Simulation summary

- anatase TiO2 with 1 Lu for Ti and 1 F for O in 16 formula units, lowest arrangement found, stress-free, space group Pm: GGA-PBEsol (remark: not checked against measurements) wavenumber of the lowest-lying optic mode at the Brillouin-zone centre (48-atom cell, no LO–TO splitting) 55 cm⁻¹, highest optical phonon frequency at q = 0 (48-atom cell, no non-analytical correction) 828 cm⁻¹
- rutile TiO2 with 1 Er for Ti and 1 interstitial H in 16 formula units, lowest arrangement found, stress-free, space group P1: GGA-PBEsol (remark: not checked against measurements; the rutile cell can't hold a distortion that may lower it) wavenumber of the lowest-lying optic mode at the Brillouin-zone centre (49-atom cell, no LO–TO splitting) 39 cm⁻¹, highest optical phonon frequency at q = 0 (49-atom cell, no non-analytical correction) 3251 cm⁻¹
- rutile TiO2 with 2 La for Ti and 2 interstitial Li in 8 formula units, lowest arrangement found, stress-free, space group P1: GGA-PBEsol (remark: not checked against measurements; the rutile cell is partly reconstructed) wavenumber of the lowest-lying optic mode at the Brillouin-zone centre (26-atom cell, no LO–TO splitting) 90 cm⁻¹, highest optical phonon frequency at q = 0 (26-atom cell, no non-analytical correction) 840 cm⁻¹
- anatase-based superlattice with TiO2 and HfO2 layers parallel to the (001) plane, period: 2 + 1 cation planes, stress: zero, space group: C2/c: GGA-PBEsol (remark: not checked against measurements) wavenumber of the lowest-lying optic mode at the Brillouin-zone centre (36-atom cell, no LO–TO splitting) 40 cm⁻¹, highest optical phonon frequency at q = 0 (36-atom cell, no non-analytical correction) 864 cm⁻¹
- perovskite-type BaTiO3 in which lead replaces 1 of the barium atoms in 8 formula units, R3m, stress-free: GGA-PBEsol (remark: not checked against measurements) wavenumber of the lowest-lying optic mode at the Brillouin-zone centre (40-atom cell, no LO–TO splitting) 48 cm⁻¹, highest optical phonon frequency at q = 0 (40-atom cell, no non-analytical correction) 772 cm⁻¹
- perovskite RbNbO3, stress-free, space group Amm2: GGA-PBEsol (remark: not checked against measurements; the perovskite cell is probably only metastable; one mode may be slightly unstable) wavenumber of the lowest-lying optic mode at the Brillouin-zone centre (20-atom cell, no LO–TO splitting) 41 cm⁻¹, highest optical phonon frequency at q = 0 (20-atom cell, no non-analytical correction) 855 cm⁻¹
- perovskite BaZrO3 supercell of 8 formula units with 2 Zr replaced by Er and 1 O removed, lowest-energy configuration found, zero stress, space group Pmm2: GGA-PBEsol (remark: not checked against measurements) wavenumber of the lowest-lying optic mode at the Brillouin-zone centre (39-atom cell, no LO–TO splitting) 39 cm⁻¹, highest optical phonon frequency at q = 0 (39-atom cell, no non-analytical correction) 773 cm⁻¹
- perovskite SrZrO3 with 1 Si for Zr in 8 formula units, stress-free, space group R-3: GGA-PBEsol (remark: not checked against measurements) wavenumber of the lowest-lying optic mode at the Brillouin-zone centre (40-atom cell, no LO–TO splitting) 53 cm⁻¹, highest optical phonon frequency at q = 0 (40-atom cell, no non-analytical correction) 809 cm⁻¹